formula, case, method, remark, result
amorphous HfO2 at an OH density of 6.7 per nm² on which Ru(cymene)(chd) has bound as O-Ru(cymene)(chd·H)* by taking H from a surface O-H*, "reaction Ru(cymene)(chd·H)* + H2 → RuH(cymene)(chd·H)* + H* (with that H on an atom that held the fragment), 1.19 nm² cell, gas at 10 Pa", transition-state theory on r2SCAN+rVV10, "not checked against measurements; a by-product's leaving isn't counted; a lower path may exist; a product has no bond to the surface, and might desorb; one patch of a glass that a learned potential made; other bonds change too; with estimated vibrations", "log10 of the net rate per site in s⁻¹ at 150 °C, ignoring competing reactions -13.5; log10 of the net rate per site in s⁻¹ at 250 °C, ignoring competing reactions -10.1; log10 of the net rate per site in s⁻¹ at 350 °C, ignoring competing reactions -7.9; log10 of the net rate per site in s⁻¹ at 450 °C, ignoring competing reactions -6.6"
bare TiN(100) slab, "reaction RuO4 → RuO3* + O* at a full inhibitor layer of 2,2,6,6-tetramethyl-3,5-heptanedione (enol) (bound by Hthd → C11H19O2* + ½ H2; 1.7 per nm²), 1.78 nm² cell, gas at 10 Pa", transition-state theory on r2SCAN+rVV10, "not checked against measurements; from a constrained structure, not a true saddle; its electronic state is in doubt; no saddle was found; other bonds change too; with estimated vibrations", "log10 of the net rate per site in s⁻¹ at 150 °C, ignoring competing reactions 4.3; log10 of the net rate per site in s⁻¹ at 250 °C, ignoring competing reactions 4.3; log10 of the net rate per site in s⁻¹ at 350 °C, ignoring competing reactions 4.2"
β-Si3N4(0001) with 6.0 OH and 6.0 NH per nm², "reaction O-H* + Ru(EtCp)(dmpd) → O-Ru(dmpd)* + EtCpH (Ru(EtCp)(dmpd) = (2,4-dimethylpentadienyl)(ethylcyclopentadienyl)ruthenium), 1.50 nm² cell, gas at 10 Pa", transition-state theory on optB88-vdW//r2SCAN+rVV10, r2SCAN+rVV10 missed its lab check on sticking probabilities; the slab has a lower form, "log10 of the net rate per site in s⁻¹ at 150 °C, ignoring competing reactions -10.2; log10 of the net rate per site in s⁻¹ at 250 °C, ignoring competing reactions -7.3; log10 of the net rate per site in s⁻¹ at 350 °C, ignoring competing reactions -5.5; log10 of the net rate per site in s⁻¹ at 450 °C, ignoring competing reactions -4.6"
"W (110), bare", "reaction HfCl4 → HfCl3* + Cl* at a full inhibitor layer of (tert-butyl)(dimethylamino)dimethylsilane (bound by SiMe2(tBu)(NMe2) → SiC8H20N* + ½ H2; 2.0 per nm²), less one molecule per cell,, 1.48 nm² cell, gas at 10 Pa", transition-state theory on optB88-vdW//r2SCAN+rVV10, "not checked against measurements; the product can fall back, so it assumes a further step that takes 1 s; with estimated vibrations", "log10 of the net rate per site in s⁻¹ at 150 °C, ignoring competing reactions -5.8; log10 of the net rate per site in s⁻¹ at 250 °C, ignoring competing reactions -4.6; log10 of the net rate per site in s⁻¹ at 350 °C, ignoring competing reactions -3.8"